Calculated properties

ωB97X-D3(BJ) predicts that gaseous AlMe(NH2)⁺ (singlet, cation of: amido(methyl)aluminium) has an Al–C separation of 1.903 Å, an Al–N separation of 1.718 Å and a C–Al–N angle of 180 deg.
DFT (r2SCAN) gives Ca in an interstitial position (Caᵢ) in polar orthorhombic hafnium dioxide in Pca2₁ (in the lowest-energy configuration along its migration path) (remark: depends on the cell's size; a rival form or path lies close; not checked against measurements) a lowest eigenvalue of the elastic dipole tensor in charge state +2, with the Fermi level at the VBM (positive for lattice expansion) of 24.9 eV, a median eigenvalue of P_ij for q = +2 and E_F = E_v (positive = lattice expansion) of 26.2 eV and a largest eigenvalue of the defect force-dipole tensor at charge +2, with the Fermi level at the valence band edge (positive when the defect expands the lattice) of 32.5 eV.
RPBE//r2SCAN+rVV10 predicts that the reaction H* + H* → H2(g) (recombinative desorption) at neighbouring atoms of two dimers in one row (Ge-H and Ge-H) on otherwise clean Si(001)-2×1, with its top three layers of Ge (2.36 nm² cell) (remark: not checked against measurements; a state with two lone dangling bonds may have a lower, spin-polarized form; includes a rearrangement after desorption) has a product desorption energy of -0.28 eV.
r2SCAN+rVV10 gives Er-doped monoclinic HfO₂ (P21/c) with Er on 18.8% of cation sites and charge-compensating vacancies on 4.69% of O sites (stress-free, Hf₂₆Er₆O₆₁ SQS supercell, one configuration) an average Bader charge of Er of 2.20 e, an average Bader charge of Hf of 2.71 e and an average Bader charge of O of -1.37 e.
hybrid DFT (HSE06) predicts that a Si dangling bond (backed by three C) near the interface of nitrided SiO2 on the polar faces of 4H-SiC (0.7 Å into the 4H-SiC from interface 1, the Si face, (0001), of 4H-SiC against nitrided SiO2) (remark: one site in one model; this method failed its lab check) has a vertical transition level for charge +1 to 0 above the VBM of 4H-SiC of 2.32 eV, an energy gained by relaxing the defect in charge state 0 from the geometry of charge state +1 of 0.79 eV, a vertical transition level for charge 0 to +1 above the VBM of 4H-SiC of 0.60 eV, an energy gained by relaxing the defect in charge state +1 from the geometry of charge state 0 of 0.93 eV and a ΔQ = (Σ m_i ΔR_i²)^½ between charge states +1 and 0 of 1.9 amu^½ Å.
PBEsol (partly with r2SCAN force constants) + T-matrix and Boltzmann transport gives S on the As site (S_As) in ZB indium(III) arsenide (defects of charge +1 at 1 × 10²⁰ cm⁻³, no scattering by free electrons or holes) (remark: the same calculation in r2SCAN missed its lab check on dopants that give free carriers; the host's gap nearly or wholly closes in this functional) a mode-averaged phonon scattering rate at 0.5 THz due solely to defect-induced mass disorder of 0.010 ns⁻¹, a mode-averaged phonon scattering rate at 1 THz due solely to defect-induced mass disorder of 0.26 ns⁻¹, a mode-averaged phonon scattering rate at 1.5 THz due solely to defect-induced mass disorder of 4.0 ns⁻¹ and a mode-averaged phonon scattering rate at 2 THz due solely to defect-induced mass disorder of 4.1 ns⁻¹.
r2SCAN+rVV10 predicts that rutile TiO2 with 1 Al for Ti and 1 F for O in 8 formula units (lowest arrangement found, stress-free, space group Cm, the ideal rutile cell's axes a ≤ b) (remark: this method missed its lab check; undoped rutile TiO2 comes out much too soft) has an ω_soft (E ∥ a) of 99 cm⁻¹, an ω_soft (E ∥ b) of 99 cm⁻¹, a polar soft-mode frequency ω_SM along c of 119 cm⁻¹, a proportion of the ionic dielectric response along a arising from the soft phonon of 0.14, a soft-mode fraction of the ionic dielectric constant along b of 0.14 and a relative contribution of the soft mode to the lattice dielectric constant along c of 0.64.
RPBE gives an isolated Ru adatom on Mo(110) under 3% biaxial compressive strain (remark: the same calculation in r2SCAN+rVV10 missed its lab check on metal adatoms) an energy of adsorption from the free atom (negative for stable adsorption) of -5.741 eV.
PBEsol on HSE06 geometries gives Si on the C site (Si_C) in 4H-silicon carbide (4H polytype, charge +1, spin 1/2, on the quasi-cubic site of C, about C1 symmetry, nucleus: Si with 4 Si at 2.16 to 2.22 Å, part of the defect and with the most spin) an atomic spin population (Voronoi partitioning) of 0.196 electrons.
CCSD(T)//ωB97X-D3(BJ) gives the gas-phase dissociative ionization e⁻ + CrOCl2 → CrCl2 + O⁺ + 2 e⁻ (remark: not checked against measurements; a large triples correction) a reaction threshold energy from thermochemistry at 0 K of 18.51 eV.
hybrid DFT (HSE06) predicts that O vacancy with added N near the amorphous HfO₂/amorphous InGaZn₄O₇ interface (0.9 Å from interface 2 on the amorphous InGaZn₄O₇ side) (remark: one site in one model) has a net spin magnetic moment in charge state +2 of 1 Bohr magnetons, a shortest interatomic distance from the N atom to a bonded neighbour, O, charge state +2 of 1.349 Å, an IAO atomic charge of N for the defect in charge state +2 of -0.45 e and a largest Hirshfeld-projected spin on any one atom, an N atom, charge state +2 of 0.67 Bohr magnetons.
RPBE predicts that Ni_i diffusion along the Σ3 (111)[11̄0] symmetric tilt boundary in NiAl (CsCl type) (remark: not checked against measurements) has an activation energy for migration along [11̄0] of 1.75 eV, an activation energy for migration along [112̄] of 1.75 eV, a lowest-direction migration energy relative to bulk of 1.57 eV and a migration barrier in the easiest direction minus the bulk's, plus the segregation energy of -1.73 eV.
HSE06 (partly with r2SCAN force constants) + T-matrix and Boltzmann transport gives Zn on B's site in BN in F-43m (charge -1, no free-carrier scattering, 1e20 defects/cm³) (remark: the same calculation in r2SCAN missed its lab check on dopants that give free carriers; the defect's scattering is probably a little low) a lattice thermal conductivity κ_L at 200 K of 559 W/(m K), a lattice thermal conductivity κ_L at 400 K of 327 W/(m K) and a lattice thermal conductivity κ_L at 600 K of 278 W/(m K).
HSE06 (partly with r2SCAN force constants) + T-matrix and Boltzmann transport predicts that Sb on Ga's site in wurtzite GaN in P63mc (charge +2, no free-carrier scattering, 1e20 defects/cm³, averaged over directions) (remark: the same calculation in r2SCAN missed its lab check on dopants that give free carriers; the defect's scattering is probably a little low) has a lattice thermal conductivity κ_L at 200 K of 236 W/(m K), a lattice thermal conductivity κ_L at 400 K of 116 W/(m K) and a lattice thermal conductivity κ_L at 600 K of 79.0 W/(m K).
optB88-vdW//rev-vdW-DF2 predicts that RhH* + H* → Rh* + H₂* on Rh(111) (remark: this method puts whole depositions too far uphill) has a ΔE_r (each adsorbed species calculated separately) of 0.59 eV.
ωB97M-V/SMD//B3LYP-D4 predicts that the first intermediate in the aqueous cleavage of the Si-O bond of SiH2(SiH3)-OH (a cluster model of silicon) by HF (3 further explicit waters, etchant at 1 mol/L, associative path; at this point: adduct) has a Si-O Wiberg bond order (bond to the leaving group) of 0.44, an IAO charge on the central Si atom of 0.93 e, a leaving-oxygen IAO charge of -0.85 e and a Wiberg bond index of the newly formed Si–F bond of 0.42.
RPBE gives the bcc Nb(110) / bcc Mo(110) junction (listed from the bottom up, strained by up to 2.4%, close-packed rows parallel) (remark: the same calculation in r2SCAN missed its lab check; an idealized interface) a work of adhesion between the lower Nb and the upper Mo of 4.89 J m⁻².
ωB97M-V/SMD//B3LYP-D4 gives the reaction of [In(OH)₃(NH₂)]⁻ with H₂O₂ in water to give [In(OH)₃(OOH)]⁻ and NH₃ (1 molar in pure water, molecules treated as undissociated, explicit solvent omitted) (remark: checked against only a few measurements) a reaction free energy at 25 °C of -44.3 kJ mol⁻¹ and an electronic energy difference ΔE_el (products minus reactants) of -45.7 kJ mol⁻¹.
r2SCAN-D4//ωB97X-D3(BJ) predicts that the reaction FSO₃H(g) + e⁻ → OSFO₂(g) + H⁻(g) (parent molecule: fluorosulfonic acid) (remark: not checked against measurements) has a reaction threshold energy from thermochemistry at 0 K of 3.58 eV.
DD-PBE0 predicts that fluorine substituting for oxygen in amorphous indium gallium zinc oxide (In:Ga:Zn = 1:1:4) (fourfold O site in the pristine host, with Ga at 1.84 Å, Zn at 1.99 and 2.25 Å, and In at 2.18 Å) (remark: a learned potential made the glass; not checked against measurements; one site in one model) has an incorporation energy of ½F₂ into the O vacancy (initial charge 0, final charge +1, Fermi energy at the CBM, negative if exothermic) of -4.04 eV and an incorporation energy of ½F₂ into the O vacancy (initial charge +2, final charge +1, Fermi energy at the CBM, negative if exothermic) of -5.21 eV.
hybrid DFT (HSE06) gives O vacancy with added H near the amorphous Al₂O₃/amorphous InGaZn₄O₇ interface (2.2 Å from interface 1 on the amorphous InGaZn₄O₇ side) (remark: one site in one model; a lower structure may be missing; the passivant doesn't stay bonded at the defect; includes a wider rearrangement of the stack; its depth differs with its charge; not checked against measurements) a reaction energy for defect passivation using H₂ molecules as source or sink of atoms, Fermi level at the middle of the amorphous InGaZn₄O₇ band gap (exothermic negative) of -1.17 eV.
DFT (PBEsol) gives wurtzite GaN with B on 2.08% of the cation sites (stress-free, one quasi-random Ga47BN48 cell, uniform polarization reversal through the layered hexagonal structure) a P_s along c (ΔP/2) of 134.9 μC/cm2.
DD-r2SCAN gives Y on the Hf site (Y_Hf) in HZO in Pc (net magnetization 1 μB (q = 0), 0 μB (q = -1)) (remark: the same atoms are lower as another defect; the host itself traps this carrier about as well) a (0/-1) acceptor level above the valence band of 0.99 eV and a (0/-1) acceptor level below the conduction band of 5.34 eV.
HSE06+rVV10 on r2SCAN+rVV10 geometries gives one Cu atom on a substrate-free 1T-HfS₂ single layer with an isolated S vacancy in the upper atomic plane of S (remark: the same calculation in r2SCAN+rVV10 missed its lab check) a depth of the deepest binding site below the free-atom energy (positive if bound) of 3.35 eV, a transition-state energy relative to the isolated atom, for passage through the sheet of -1.57 eV, an energy of the most strongly bound site measured from the adatom state on the pristine sheet of -0.95 eV and an energy difference between the penetration transition state and an adatom on the pristine sheet, positive if the transition state is higher of 0.83 eV.